Calculated properties

Compound	Symmetry	Theory	Result	experiment
thorium nickel carbide ThNiC	P42/mmc	DFT-r2SCAN	mass density 10.05 g/cc; E_hull (compound itself excluded from the hull) 42 meV/atom; energy of cohesion 6.46 eV/atom; electronic density of states at the Fermi level N(E_F) 0.68 per eV per atom	-
Ni-Pd-Be compound Ni2Pd2Be	I4/mmm	DFT-r2SCAN	mass density 9.61 g/cc; E_hull (compound itself excluded from the hull) 72 meV/atom; energy of cohesion 4.49 eV/atom; electronic density of states at the Fermi level N(E_F) 0.55 per eV per atom	-
Sr2NiFeO6	I4/mmm	DFT-r2SCAN	mass density 5.82 g/cc; E_hull (compound itself excluded from the hull) 68 meV/atom; energy of cohesion 5.04 eV/atom; electronic density of states at the Fermi level N(E_F) 0.33 per eV per atom	-
Cl5Re3Te2	I-4	r2SCAN+rVV10	mass density 6.33 g/cc; E_hull (compound itself excluded from the hull) 45 meV/atom; energy of cohesion 4.19 eV/atom	-
CaZrF6	P42/m	r2SCAN+rVV10	mass density 4.08 g/cc; E_hull (compound itself excluded from the hull) 11 meV/atom; energy of cohesion 5.87 eV/atom	-
FeNiSi2	P21	DFT-r2SCAN	mass density 6.58 g/cc; E_hull (compound itself excluded from the hull) 6 meV/atom; energy of cohesion 5.05 eV/atom; electronic density of states at the Fermi level N(E_F) 0.13 per eV per atom	-
zinc-blende mercury telluride	-	r2SCAN+rVV10	mass density 7.84 g/cc; E_hull (compound itself excluded from the hull) -161 meV/atom; energy of cohesion 1.78 eV/atom; electronic density of states at the Fermi level N(E_F) 0.00 per eV per atom	density = 8.17 g/cm³, cohesive energy = 1.6 eV per atom (298 K)
sodium silver bromide NaAgBr2	P4/mmm	DFT-r2SCAN	mass density 4.83 g/cc; energy of cohesion 2.78 eV/atom	-
O4SbSc	P21/c	DFT-PBE	mass density 5.23 g/cc; E_hull (compound itself excluded from the hull) -114 meV/atom; energy of cohesion 5.50 eV/atom	-
K2PdTe2	Immm	DFT-r2SCAN	mass density 4.46 g/cc; E_hull (compound itself excluded from the hull) -32 meV/atom	-
cesium gadolinium aluminum chloride CsGdAlCl7	R-3	DFT-r2SCAN	mass density 2.60 g/cc; E_hull (compound itself excluded from the hull) 50 meV/atom; energy of cohesion 3.98 eV/atom	-
Er-Pt-Zn compound ErPtZn	Pnma	DFT-r2SCAN	mass density 12.56 g/cc; E_hull (compound itself excluded from the hull) -77 meV/atom; electronic density of states at the Fermi level N(E_F) 0.42 per eV per atom	-
rubidium ruthenium oxide Rb3RuO4	I-42m	DFT-r2SCAN	mass density 4.09 g/cc; E_hull (compound itself excluded from the hull) 56 meV/atom; energy of cohesion 3.87 eV/atom	-
Li-La-Bi compound Li3LaBi2	P-3m1	r2SCAN+rVV10	mass density 6.60 g/cc; E_hull (compound itself excluded from the hull) -32 meV/atom; energy of cohesion 3.25 eV/atom	-
Sr2GaSbO6	R-3	DFT-r2SCAN	mass density 6.30 g/cc; E_hull (compound itself excluded from the hull) -13 meV/atom; energy of cohesion 5.07 eV/atom	Sr2GaSbO6 (tetragonal, I4/m): density = 6.22 g/cm³
Fr4Po2SeSn	Cm	r2SCAN+rVV10	mass density 5.89 g/cc; E_hull (compound itself excluded from the hull) 49 meV/atom	-
lithium cobalt oxide Li2Co2O5	P-1	r2SCAN+U	mass density 4.45 g/cc; E_hull (compound itself excluded from the hull) 142 meV/atom	-
GeP (germanium phosphide)	P4/mmm	r2SCAN+rVV10	mass density 4.86 g/cc; E_hull (compound itself excluded from the hull) 121 meV/atom; energy of cohesion 3.70 eV/atom; electronic density of states at the Fermi level N(E_F) 0.35 per eV per atom	GeP (tetragonal high-pressure phase (distorted NaCl), quenched, I4mm): density = 4.9 g/cm³ (X-ray density)
VAu3	Pm-3m	DFT-r2SCAN	mass density 15.59 g/cc; E_hull (compound itself excluded from the hull) 127 meV/atom; energy of cohesion 3.74 eV/atom; electronic density of states at the Fermi level N(E_F) 0.67 per eV per atom	-
CsIr2GeSb	I4mm	DFT-r2SCAN	mass density 8.86 g/cc; E_hull (compound itself excluded from the hull) -17 meV/atom; energy of cohesion 4.67 eV/atom; electronic density of states at the Fermi level N(E_F) 0.21 per eV per atom	-
LuNi2 Laves phase	-	DFT-r2SCAN	mass density 11.31 g/cc; energy of cohesion 5.01 eV/atom; electronic density of states at the Fermi level N(E_F) 0.57 per eV per atom	-
gold gallium chloride AuGaCl4	P-42c	DFT-r2SCAN	mass density 3.92 g/cc; E_hull (compound itself excluded from the hull) 89 meV/atom; energy of cohesion 2.80 eV/atom	-
lithium copper germanide LiCuGe	P63/mmc	DFT-r2SCAN	mass density 5.70 g/cc; E_hull (compound itself excluded from the hull) 42 meV/atom; energy of cohesion 3.32 eV/atom; electronic density of states at the Fermi level N(E_F) 0.26 per eV per atom	-
Ca3N2 (calcium nitride)	F-43m	DFT-r2SCAN	mass density 2.60 g/cc; E_hull (compound itself excluded from the hull) 164 meV/atom; energy of cohesion 3.95 eV/atom	Ca3N2 (Ia-3): density = 2.63 g/cm³ (given as specific gravity)